DFT results

Q: What does r²SCAN give for Be substituting for W in amorphous W₆₄B₂₀N₁₆ (mean over sites) (remark: a learned potential made the glass)?
A: The magnetic moment on Be is 0 Bohr magnetons and the nearest-neighbor distance of Be is 1.86 Å.